compound  symmetry  case  method  remark  result
alpha-quartz SiO2  P3221  Al on Si's site next to interstitial Na, charge +1, spin 1/2, about C1 symmetry, nucleus: Na with 6 O at 2.18 to 2.55 Å, part of the defect, 3.45 Å from the atom with the most spin  DD-PBE0 on HSE06 geometries  HSE06, which gave the structure, may spread the hole too far  ²³Na NQCC -5.37 MHz; N↑ − N↓ in the atom's Voronoi cell 0.000 electrons
adsorbate-free RuAl(110)  -  ordered monolayer of the phosphonic acid C12H11O3P (R-PO(OH)2 → RPO3H* + ½ H2, R = biphenyl-4-yl), 3.19 × 10¹⁴ molecules/cm², 2 per cell  optB88-vdW on rev-vdW-DF2 geometries  not checked against measurements; r2SCAN+rVV10's magnetism here may be an artefact; noisy by about 0.05 eV  substrate workfunction (WF) before SAM deposition 4.92 eV
a-GeS2  -  reaction S-S + H2O → S-OH + H-S of one molecule with one S-S bond, typical homopolar bond of 2.06 Å, target S with 1 S and 1 Ge neighbours, departing S with 1 S and 1 Ge neighbours, making 102° with the bond  transition-state theory on r2SCAN+rVV10  not checked against measurements; a learned potential made the glass; the highest of 2 saddles; no tunnelling or back reaction  log10(A/s⁻¹) at 900 °C (ZPE term included in A) 12.5
amorphous In-Ga-Zn oxide (In:Ga:Zn = 4:1:1)  -  In atom (bonded to 5 O; 3.53 Å from the defect) at an O vacancy holding one H (charge -1; as H on metal; the missing O was bonded to 1 In and 2 Ga; nearest metals Ga at 1.6 Å, In at 1.7 Å, Ga at 2.1 Å, In at 3.5 Å and In at 3.6 Å)  r²SCAN  such values missed their lab check, which had only other elements; a learned potential made the glass; it may ionize in a larger cell; metals trap two of the electrons, and in HSE06 such forms are almost never as stable as charge +1; the sign means little, as η is near 1  ¹¹⁵In NMR quadrupolar coupling parameter C_Q -321 MHz; EFG asymmetry parameter η 0.99
a-InZnO (In:Zn = 5:1)  -  O atom (bonded to 3 In at 2.05 to 2.22 Å), quenched structure 3, no defects  LAK on r2SCAN geometries  such values missed their lab check; a learned potential made the glass  ¹⁷O C_Q -3.05 MHz
surface reaction CO(ads) → C(ads) + O(ads) on Co/Si-terminated CoSi(100) with 3.4 CO per nm² coadsorbed  -  slab cell with a surface area of 1.17 nm²  optB88-vdW//rev-vdW-DF2  the same calculation in rev-vdW-DF2 missed its lab check on clean surfaces' barriers  Ea from the adsorbed reactant 2.74 eV; apparent activation energy relative to the gas-phase reactant 0.67 eV; transition-state energy relative to that on the clean surface, both referenced to the gas phase -0.08 eV
GaP  -  P-site vacancy adjacent to an interstitial H atom (V_P–H_i), charge +2, atom: Ga with 3 P at 2.29 to 2.30 Å, 2.8 Å from the defect  r²SCAN  -  ground-state Bader charge of Ga 0.76 e; Ga Bader charge variation ΔQ with respect to the perfect lattice -0.04 e
amorphous phase of In-Ga-Zn-O with 1:1:4 cation stoichiometry  -  Ga atom (bonded to 4 O; 3.04 Å from the defect) at an O vacancy holding one H (charge +1; as H on metal; the missing O was bonded to 2 In and 2 Zn; nearest metals In at 1.9 Å, Zn at 2.0 Å, Zn at 2.2 Å, In at 3.0 Å and Ga at 3.0 Å)  HSE06 on r2SCAN geometries  such values missed their lab check; a learned potential made the glass  nuclear quadrupole coupling constant C_Q of ⁷¹Ga 16.9 MHz
zinc blende SiGe  -  Re at the Si position (Re_Si), an ordered alloy, charge +1, spin 1, about Td symmetry, nucleus: Si with 4 Ge at 2.40 to 2.41 Å, 3.96 Å from the atom with the most spin, mean of 12 alike  r2SCAN on HSE06 geometries  -  N↑ − N↓ in the atom's Voronoi cell 0.024 electrons
Si occupying Mo sites at the coincidence-lattice interface of tetragonal MoSi2(110) against Ta-terminated TaN(0001) (WC structure)  -  Mo-site antisite (most open site), one antisite atom every 0.71 nm², 4:9 lattice match of surface cells, rotated 0.1°, TaN under 2.8% and 2.5% strain  r²SCAN  not checked against measurements; an idealized interface, with no sites tried inside the TaN  solute segregation energy, referenced to a substitutional site in bulk MoSi2 (negative values favour segregation) -3.74 eV
AlN  -  As at the N position (As_N), M_tot = 2 μ_B at q = +2, M_tot = 1 μ_B at q = +1  HSE  the spin is unsure; such energies were too low in their lab check  vertical emission energy for radiative electron capture at charge state +2 4.27 eV; E_abs for hole photoemission to the valence band from q = +2 (vertical) 1.32 eV
zinc-blende ZnSe  F-43m  Ga on Zn's site, charge +1, no free-carrier scattering, 1e20 defects/cm³  r2SCAN + T-matrix and Boltzmann transport  this method missed its lab check on dopants that give free carriers; the defect's scattering is probably a little low  mean phonon relaxation rate due to defect scattering at 0.5 THz 0.0079 ns⁻¹; mean phonon relaxation rate due to defect scattering at 1 THz 0.13 ns⁻¹; mean phonon relaxation rate due to defect scattering at 1.5 THz 1.2 ns⁻¹; mean phonon relaxation rate due to defect scattering at 2 THz 13 ns⁻¹; mean phonon relaxation rate due to defect scattering at 3 THz 22 ns⁻¹
product complex of the gas-phase protolysis Cu(hfac)(cod) + HCl → Cu(cod)Cl + Hhfac  -  singlet; Hhfac: hexafluoroacetylacetone (enol), cod: 1,5-cyclooctadiene, hfac: hexafluoroacetylacetonate  ωB97X-D3(BJ)  -  interatomic distance R(Cu-O) for the bond cleaved during the reaction 2.18 Å; Mayer bond order of the reaction's scissile Cu–O bond 0.18; interatomic distance R(H-Cl) for the bond cleaved during the reaction 1.98 Å; Mayer bond order of the reaction's scissile H–Cl bond 0.23; d(Cu–Cl) for the bond formed by the reaction 2.22 Å; Cu-Cl MBO (bond formed on reaction) 0.68
gaseous VCl3(NHtBu)  -  name: (tert-butylamido)trichlorovanadium  ωB97M-V//ωB97X-D3(BJ)  not checked against measurements; the double hybrid and the other functionals disagree  vertical IP 8.87 eV
initially bare W(110), after adsorbing 7.1 Br per nm²  -  removal of one surface atom as WBr4(g), 0.85 nm² cell  rev-vdW-DF2//r2SCAN+rVV10  not checked against measurements; an upper bound  removal energy at the easiest site found, with any ligands taken from the surface 9.39 eV
single interstitial Zn atom in a-HfO2  -  EF halfway between the valence and conduction band edges  PBEsol on r2SCAN geometries  not checked against measurements; a learned potential made the glass  lowest-energy charge state 2 e
missing oxygen atom with 2 added fluorine atoms near the monolayer-MoS2/amorphous-Al2O3 interface  -  1.5 Å from interface 1 on the amorphous Al2O3 side  HISS  one site in one model; includes a wider rearrangement of the stack; a lower structure may be missing; not checked against measurements  passivation reaction energy (negative = exothermic) with F2 molecules as the reservoir, EF at mid-gap of monolayer MoS2 -7.20 eV; passivation reaction energy (negative if exothermic) from 2 HF, releasing H2 (Fermi level at mid-gap of monolayer MoS2) -1.12 eV
clean monoclinic ZrO2(-111) surface  -  surface O atom (bonded to 2 Zr, and to Mg of the adsorbate; level with the adsorbate-free surface's top heavy atom) beside intact adsorbed MgCp2, θ = 0.75 nm⁻²  r2SCAN on r2SCAN+rVV10 geometries  partly dissociated, with a bond stretched by over 18%  Bader charge on O in the ground state -1.35 e; net Bader charge of the core-ionized oxygen atom, core-hole charge included -0.82 e
a Si vacancy near the interface of HfO2/SiO2 on Si0.75Ge0.25(001) strained to Si  -  3.1 Å into the Si0.75Ge0.25 from interface 1, the upper (001) face of Si0.75Ge0.25 against SiO2  HISS  one site in one model; a metastable level in HSE06; a nearby site is lower; a lower state of another sort isn't counted; the same calculation in HSE06 missed its lab check  Et − Ev (0/-1), Si0.75Ge0.25 0.46 eV
a-InZnO (In:Zn = 1:5)  -  Zn atom (bonded to 4 O; 2.49 Å from the defect) at interstitial H (charge -1; as a hydroxyl; nearest metals Zn at 2.4 Å, Zn at 2.5 Å, Zn at 2.7 Å, Zn at 2.8 Å and Zn at 2.8 Å)  r²SCAN  such values missed their lab check; a learned potential made the glass; it may ionize in a larger cell; metals trap two of the electrons, and in HSE06 such forms are almost never as stable as charge +1  ⁶⁷Zn quadrupole coupling constant (C_Q) -15.1 MHz; EFG asymmetry parameter η 0.27
Cu  Fm-3m  (100) cleavage through a layer of substitutional Sc on Cu sites, Sc areal density 3.92 nm⁻², i.e. 1 per 4 in-plane primitive cells, uncharged cell, interlayer spacing 1.79 Å at the cut  r2SCAN+rVV10 on r2SCAN geometries  the same calculation in r2SCAN missed its lab check  change in relaxed work of separation per Sc atom (bulk-to-surface segregation energy, negative if embrittling) -0.73 eV; relative change in relaxed cleavage energy compared with the pristine crystal -11.2 %
a-SnO2  -  one Ne atom  transition-state theory on r2SCAN on r2SCAN+rVV10 geometries  not checked against measurements; a learned potential made the glass; uncertain by an order of magnitude or more; a real film may be far more permeable  log10 P (P in mol m⁻¹ s⁻¹ Pa⁻¹, dilute gas, 25 °C, median of 5 cells) -63.1; log10 P (P in mol m⁻¹ s⁻¹ Pa⁻¹, dilute gas, 200 °C, median of 5 cells) -44.9; log10 P (P in mol m⁻¹ s⁻¹ Pa⁻¹, dilute gas, 400 °C, median of 5 cells) -35.7
an O vacancy near the interface of SiO2 on relaxed Si0.25Ge0.75(001)  -  1.5 Å into the amorphous SiO2 from interface 1, at a site bonded to 2 Si  HSE  one site in one model; one charge is only metastable; this method missed its lab check; includes rebonding  vertical charge transition level above the Si0.25Ge0.75 VBM (charge +1 → 0) 0.74 eV; lattice relaxation energy following the vertical +1 → 0 transition 2.68 eV; offset ΔQ of the potential energy minima in the configuration coordinate diagram, +1/0 9.3 amu^½ Å
Ge(100)-(2×1), with one H on each dimer atom  -  surface Ge atom (bonded to 3 Ge, and to Si of the adsorbate; level with the adsorbate-free surface's top heavy atom) beside the adsorbed product of the step Ge-H* + SiCl4 → Ge-SiCl3* + HCl, coverage 0.78 per nm²  r2SCAN+rVV10  the product may have lower forms  shortest Ge–Ge bond 2.45 Å; d_max(Ge–Ge) 2.50 Å; distance from surface Ge to the bonded Si atom of the adsorbate 2.37 Å